According to GGA-PBEsol, Nb self-diffusion in bulk bcc Nb (remark: the same calculation in r2SCAN missed its lab check) has a migration barrier of the Nb vacancy of 0.40 eV and a migration barrier of the Nb self-interstitial of 0.21 eV.
At the r2SCAN+rVV10 level, the reaction N-SiH(NMe2)2* + NH2 → N-SiH(NMe2)(NMeCH2)* + NH3 (hydrogen abstraction by a radical; following N-H* + SiH(NMe2)3 → N-SiH(NMe2)2* + HNMe2; the grafted Si is bonded to one NH of the surface) on (0001) surface of β-Si$_{3}$N$_{4}$ covered with NH$_{2}$ (6.0 nm⁻²) and NH (6.0 nm⁻²) (A$_{cell}$ = 1.50 nm²) (remark: not checked against measurements) shows an E(separated products) − E(separated reactants) of -0.75 eV, an E(adsorbed products before desorption) − E(separated reactants) of -0.94 eV and a gaseous product desorption energy of 0.20 eV.
At the PBE0-D3(BJ)/SMD//B3LYP-D4 level, scission of the Si–N bond of SiF$_{2}$–NH in the SiNx ring cluster SiF$_{2}$NH(SiH$_{2}$NH) by HF accompanied by H$_{3}$O⁺ in aqueous solution (explicit solvation by 3 extra waters, 1 molar etchant in preassociated form, associative channel) (remark: this method missed its lab check; in ωB97M-V/SMD it lies below a neighboring minimum, so is no barrier from that side; a structure keeps a stray imaginary mode) shows a ΔG$_{TS2}$ relative to the free reactants (Si-N breaking, T = 25 °C) of -75.4 kJ/mol.
At the DD-r2SCAN level, P on C's site next to P on Si's site in 4H-SiC (P63mc) (on the hexagonal site of C and the quasi-cubic site of Si, net spin 0 μB at charge +2 and 1 μB at charge +1) (remark: one charge is never the lowest (negative U); the pair isn't bound at some charges; such barriers missed their lab check, and real ones can be far lower) shows an E$_{b}$,p (classical, CC diagram, q = +1 before capture) of 1.05 eV.
According to r²SCAN, an In atom (bonded to 5 O; 2.71 Å from the defect) at interstitial H (charge +1; as a hydroxyl; nearest metals Zn at 2.4 Å, Zn at 2.4 Å, Zn at 2.5 Å, Zn at 2.7 Å and In at 2.7 Å) in amorphous In-Ga-Zn oxide (In:Ga:Zn = 1:1:4) (remark: such values missed their lab check, which had only other elements; a learned potential made the glass) has a ¹¹⁵In C_Q of -249 MHz and a η$_{Q}$ of 0.72.
According to PBEsol (partly with r2SCAN force constants) + T-matrix, the $\mathrm{Sb_{Zn}}$ defect in indium gallium zinc oxide (R3m, #160) (ordered approximant, net defect charge +3 e) (remark: not checked against measurements; the defect's scattering is probably a little low; a charged defect's resonance can depend on the cell's size; the real, disordered material conducts heat much less well) has a lowest phonon scattering resonance frequency (sharp or broad) from phase-shift analysis of 2.4 THz.
At the vdW-DF2 level, ZrCl$_{4}$ on clean RuO$_{2}$(110) (not dissociated, surface concentration 0.85E14 cm-2) (remark: partly dissociated, with a bond stretched by over 18%) shows a shortest Zr(adsorbate)-O(surface) bond length of 2.13 Å.
At the r²SCAN level, InGaZnO$_{4}$ (R3m) with [Sb_Zn] = 4.9×10²⁰ cm⁻³ (4% of all Zn sites) (crystalline, Ga and Zn in distinct layers, ordered neutral dopants, lattice constants fixed at pristine r2SCAN values, dopant site symmetry m, SOC neglected) (remark: not checked against measurements) shows a theoretical mean energy of the in-gap dopant band (VBM = 0) of 1.21 eV, a theoretical in-gap impurity band minimum (energy above the VBM) of 1.06 eV, a theoretical upper limit of the impurity-induced band of gap states above the valence band maximum (VBM) of 1.25 eV, an in-gap impurity band (IB) occupancy of 100 %, a degree of localisation on Sb of the impurity band in the gap of 28 % and a weight on the first coordination shell of Sb of the impurity band (IB) within the bandgap of 48 %.
According to PBEsol on HSE06 geometries, As on Ge's site next to interstitial H in rutile GeO2 (P42/mnm) (charge +1, spin 1/2, about C1 symmetry, nucleus: O with 1 H at 0.99 Å, 2 Ge at 1.95 to 1.98 Å and 1 As at 2.21 Å, 2.21 Å from the atom with the most spin) (remark: this charge is never the stable one) has an isotropic hyperfine parameter a for ¹⁷O of -65.8 MHz, an anisotropic ¹⁷O hyperfine coupling constant b (A∥ = a + 2b) of -13.6 MHz, a ¹⁷O quadrupolar coupling constant C$_{Q}$ of 3.62 MHz and a N↑ − N↓ in the atom's Voronoi cell of 0.082 electrons.
At the r2SCAN+rVV10 level, a single Y adatom on TiN(111) with 1 ML of O occupying the sites of the next N layer (remark: an idealized termination) shows an adatom–O bond length (shortest) at the lowest-barrier diffusion transition state of 2.04 Å, a height above the topmost atom of the clean surface at the saddle point of the lowest-barrier hop of 1.49 Å, a Bader charge at the transition state of the lowest-barrier hop of 1.92 e and a magnitude of the Hirshfeld atomic spin population N↑ − N↓ of the adatom at the easiest hop's saddle point of 0.29 μ_B.
According to HSE, diffusion of Y-site Zr via Y vacancies in cubic yttrium oxide (Ia-3, #206) (path: the lowest for long-range travel, charge -2) (remark: a rival form or path lies close; not checked against measurements) has a migration volume (positive if pressure raises the barrier) of 6.6 Å^3, a rate of change of the diffusion barrier with equibiaxial tensile strain in the (001) plane, lowest value over orientations of -260 meV/%, a strain derivative of the migration barrier for biaxial strain in the (001) plane (tensile positive), maximum over orientations of 65 meV/%, a smallest signed change in migration barrier per unit tensile strain over all orientations, uniaxial stress along [110] of -151 meV/% and a max. dE_m/dε over orientations (uniaxial stress ∥ [110], tensile ε > 0) of 50 meV/%.
At the PBEsol on HSE06 geometries level, a $\mathrm{Ca_{Ga}}$-$\mathrm{In_{Ga}}$ pair in α-gallium nitride (charge +1, spin 1, about Cs symmetry, nucleus: N with 4 Ga at 1.93 to 1.95 Å, 2.89 Å from the atom with the most spin, mean of 2 alike) shows a ¹⁴N isotropic hyperfine coupling constant of 0.80 MHz, an axial part b of the ¹⁴N hyperfine interaction (A∥ = a$_{iso}$ + 2b) of 1.31 MHz, a ¹⁴N nuclear quadrupole coupling constant of 0.31 MHz and a N↑ − N↓ in the atom's Voronoi cell of 0.058 electrons.
According to LC-ωPBE-D3(BJ)/SMD//B3LYP-D4, the GeH(GeH$_{3}$)$_{2}$-GeH$_{3}$/H2O etch reaction (germanium cluster model, Ge-Ge bond breaking, H$_{3}$PO$_{4}$-assisted, aqueous) (3 additional explicit water molecules, 1 M etchant, direct pathway without adduct formation) (remark: this method missed its lab check; the change with temperature is unreliable; rough, as its top isn't a saddle; ωB97M-V's barriers for Ge and SiGe are far above those from measured etch rates) has a decadic logarithm of the Eyring–Polanyi rate per bond in s⁻¹ at 80 °C with etchant at 1 mol dm⁻³ of -17.9 and a decadic logarithm of the Eyring–Polanyi rate per bond in s⁻¹ at 160 °C with etchant at 1 mol dm⁻³ of -13.8.
At the DD-PBE0 on HSE06 geometries level, a $\mathrm{W_{Hf}}$-$\mathrm{Vac_{O}}$ pair in m-hafnium oxide (charge +1, spin 1/2, on the O site with 4 Hf at a mean 2.20 Å, about C1 symmetry, nucleus: Hf with 7 O at 2.04 to 2.23 Å, 3.38 Å from the atom with the most spin) shows a N↑ − N↓ in the atom's Voronoi cell of 0.008 electrons.
At the ωB97M-V//ωB97X-D3(BJ) level, the gas-phase dissociation LaCp2(SH)⁺ → LaCp(SH)⁺ + Cp (remark: not checked against measurements) shows a dissociation energy at 0 K of 1.70 eV.
At the r2SCAN+rVV10 on r2SCAN geometries level, an added nickel atom in amorphous SiO$_{2}$ with OH/Si = 1/6 (+1 charge state, average over supercells) (remark: not checked against measurements; the glass is a bond-switching model) shows an energy barrier to migrate 10 Å from the most stable site of 1.00 eV.
According to HSE, an Al vacancy near the interface of SiO$_{2}$ deposited on the polar faces of Al$_{0.25}$Ga$_{0.75}$N (depth 3.9 Å in Al$_{0.25}$Ga$_{0.75}$N, interface 2 = N-polar (000-1) Al$_{0.25}$Ga$_{0.75}$N meeting SiO$_{2}$, 4 N nearest neighbours) (remark: one site in one model; the defect moves or rebonds away from this site; not converged with the cell's size; this method missed its lab check) has an ε$_{vert}$(+4→+3) − E$_{VBM}$(Al$_{0.25}$Ga$_{0.75}$N) of 0.78 eV, an E(q = +3, geometry of q = +4) − E(q = +3, relaxed geometry) of 0.76 eV and a ΔQ (+4/+3) of 1.7 amu^½ Å.
According to HSE, the $\mathrm{S_{O}}$ defect in ordered Hf$_{0.5}$Zr$_{0.5}$O$_{2}$ (Pc, #7) (O position, neighbour shell 2 Hf + 1 Zr averaging 2.11 Å, spin moment 1 μB at q = +1, 0 μB at q = 0) (remark: one charge is never the lowest (negative U)) has a (0/+) donor level above the valence band of 1.52 eV and a (0/+) donor level below the conduction band of 4.10 eV.
At the HSE06 on r2SCAN geometries level, an O atom (bonded to 3 In and 1 Zn; 2.71 Å from the defect) at an O vacancy (charge 0; the missing O was bonded to 4 In; nearest metals In at 1.9 Å, In at 2.3 Å, In at 2.6 Å, In at 2.6 Å and In at 2.8 Å) in amorphous oxide with a metal composition of In:Ga:Zn = 3:1:1 (remark: such values missed their lab check; a learned potential made the glass; it may ionize in a larger cell) shows a ¹⁷O quadrupole coupling constant (C_Q) of 2.94 MHz.
According to LC-ωPBE-D3(BJ)/SMD//B3LYP-D4, the aqueous cleavage of the Si-N bond of SiF3-N(CH3)SiH3 (a cluster model of SiCN) by HF (3 further explicit waters, etchant at 1 mol/L, associative path) (remark: this method missed its lab check; in ωB97M-V/SMD it lies below a neighboring minimum, so is no barrier from that side) has a G(TS2) − G(separated reactants) for H transfer at 25 °C of 8.2 kJ/mol.
At the LAK on r2SCAN geometries level, a Zn atom (bonded to 4 O; 3.70 Å from the defect) at an O vacancy (charge 0; the missing O was bonded to 2 In and 2 Zn; nearest metals In at 1.3 Å, Zn at 2.1 Å, In at 2.4 Å, Zn at 3.1 Å and Zn at 3.1 Å) in amorphous oxide with a metal composition of In:Ga:Zn = 2:1:3 (remark: such values missed their lab check; a learned potential made the glass) shows a ⁶⁷Zn quadrupole coupling C_Q (eQV_zz/h) of 30.4 MHz.
At the harmonic transition-state theory on RPBE//rev-vdW-DF2 level, the reaction Ir(EtCp)(chd)* → Ir(cyclo[CH2CHCHCHCHCH])(EtCp)* + H* on Ir(111) precovered with 5.6 CO per nm² (1.61 nm² cell, chd: 1,3-cyclohexadiene) (remark: may be too fast, as any rise to the separated fragments isn't counted; the reactant is unbound in this method, so this means little) shows a log₁₀ of the forward rate constant k$_{f}$ (s⁻¹) at 200 °C of 6.3, a log₁₀ of the forward rate constant k$_{f}$ (s⁻¹) at 300 °C of 7.4 and a log₁₀ of the forward rate constant k$_{f}$ (s⁻¹) at 400 °C of 8.2.
According to r2SCAN+rVV10, AlN:Ca,Sn (8.33 and 8.33 cat%, respectively), layered hexagonal structure with the layers fixed flat (fully relaxed, single Al$_{40}$Ca$_{4}$Sn$_{4}$N$_{48}$ SQS) (remark: not checked against measurements) has an E − E$_{wz}$ of 241.7 meV per formula unit.
At the HSE level, $\mathrm{In_{i}}$ migration in zircon-type ZrSiO$_{4}$ (path: the lowest for long-range travel along one line, charge +3) (remark: a rival form or path lies close; not checked against measurements) shows a migration volume (positive if pressure raises the barrier) of 0.1 Å^3, a slope of migration energy vs. tensile biaxial strain in the (001) plane of -244 meV/% and a slope of the hopping barrier versus tensile strain for uniaxial loading along [100] of -117 meV/%.